Simulation summary

crystal & space group & functional & calculated minimum vertical gap between the valence and conduction bands [eV] & crystallographic density D$_x$ [g/cm³] & energy relative to competing phases [meV atom⁻¹] \\
\hline
Y2CSe & R-3m & HSE06 hybrid DFT & 0.84 & 5.57 & -49 \\